First-principles data

According to PBE+D3(BJ), a nanosheet of S2W (P6_3/mmc) (1 layer) has a cleavage energy Ecl of 0.55 J/m².

At the PBE+D3(BJ) level, a nanosheet of GaInSeTe (R3m) (2 layers) shows a cleavage energy Ecl of 0.33 J/m².

According to PBE+D3(BJ), a nanosheet of SSeTi (P-3m1) (4 layers) has a cleavage energy Ecl of 0.53 J/m².

At the PBEsol+D3 level, a nanosheet of ILiO4 (I4_1/a) (1 layer) shows a cleavage energy Ecl of 0.77 J/m².